DFT results

* Mg₃MoO₆ (R3), Mg(Mo)[0], supercell of 70 atoms: optB88-vdW computed largest energy gap near the Fermi level 2.222 eV, computed HOMO-LUMO gap 0.000 eV
* ScNb₂Rh₉ (P4/mmm), Nb(Sc)[0], supercell of 48 atoms: GGA-PBEsol mean density of states in a window of roughly ±0.4 eV centred on EF 0.741 states/eV per atom
* Mg₂Ru₂P (P4/mbm), (100) surface plane, film thickness 12.0 Å: HSE workfunction 3.35 eV
* YRu₄P₂ (P4₂/mnm), Os(Ru), 1 out of 16: v2-sregTM mean density of states in a window of roughly ±0.4 eV centred on EF 0.743 states/eV per atom
* Ga₇AlP₇As (Cm), N(P) (site 1 of 7), 1 out of 14: r²SCAN cell parameter a 25.07 Å, cell parameter along the b axis 3.837 Å, cell length c 6.647 Å, mean dopant–neighbour distance over the 4 closest atoms 2.067 Å, atomic volume change ΔΩ/Ω0 -3.295 %
* Fe₂Co₃Ga (P-3m1), (10-10) surface plane, film thickness 3.4 Å: DFT-LDA net magnetization 1.62 Bohr magnetons per atom
* CsGdSe₂ (R-3m): HISS maximum local spin moment 7.035 μB
* InGa₂AlSb₄ (P-42m), V(Al)[0], supercell of 32 atoms: r²SCAN average outward movement of the atoms coordinating the defect site -0.256 Å, maximum change in position of a host atom 0.324 Å
* CaBi2ZrO6 (R3), Sn substituting for Bi (site 2 of 2), 1 in 8: HISS (remark: doubtful) computed largest energy gap near the Fermi level 1.968 eV
* Hf5TaC2 (P3m1), N substituting for C (next to 3 Hf and 3 Ta), 12.5% N: r²SCAN mean density of states in a window of roughly ±0.4 eV centred on EF 0.707 states/eV per atom
* Rb₂TiBr₆ (Fm-3m): vdW-DF polycrystalline longitudinal elastic wave velocity vl 2.433 km s⁻¹, S-wave velocity of the polycrystalline material 1.319 km s⁻¹, ΘD (elastic) 133.4 K
* HfVGe (P4/nmm), (001) surface plane, film thickness 14.4 Å: PET-OMAD-S (machine-learned potential) surface energy 1.90 J/m^2
* BaAg₆In₆ (C2/m), Ba(In)[0] (site 1 of 3), 26-atom simulation cell, with respect to the elemental phases: GGA-PBEsol formation enthalpy 0.66 eV
* Ti₅Pd (P4/mmm), Tiᵢ[0], supercell of 24 atoms: r²SCAN maximum change in position of a host atom 2.114 Å
* Ti₂Te₃ (C2/m): LDA (VWN) mean density of states in a window of roughly ±0.2 eV centred on EF 0.892 states/eV per atom
* BaAg₆P₂ (P4/mmm), La(Ba), 1 out of 4: r²SCAN mean density of states in a window of roughly ±0.4 eV centred on EF 0.302 states/eV per atom
* Y₅RhPd₄ (P4/mmm), (110) surface plane, film thickness 4.9 Å: HSE (remark: doubtful: it includes the strain energy of another functional's geometry) surface energy 1.01 J/m^2
* BaIn₄Sb₂ (C2/m), (010) surface plane, film thickness 10.2 Å: GGA-PBEsol mean distance to the closest neighbouring atom 2.991 Å, vertical distance between the film's topmost and bottommost nuclei 8.420 Å, separation of the closest pair of atoms 2.836 Å
* SnC (R-3m), (11-20) surface plane, film thickness 5.3 Å: GGA-PBEsol workfunction 4.00 eV
* InAl₅N₃P₃ (P3m1), Si(N) (site 1 of 3), 1 out of 12: BLYP (remark: doubtful: it includes the strain energy of another functional's geometry) substitution energy 3.27 eV
* KPtF6, (11-20) film, about 7 Å thick, with H for the outermost F: GGA-PBEsol workfunction 7.02 eV
* In₄Ga₂PAs₅ (C2), Sn(In) (next to 3 As and 1 P), 1 out of 12: GGA-PBEsol (remark: doubtful) substitution energy 0.55 eV
* zinc blende BN, Mn(B), 1 out of 27: r²SCAN (remark: doubtful: differences from other cells or methods may come from unequal k-meshes, smearings or other settings) maximum local spin moment 3.062 μB
* NbNi₂ (I4/mmm), (001) surface plane, film thickness 11.7 Å: GGA-PBEsol surface energy 2.69 J/m^2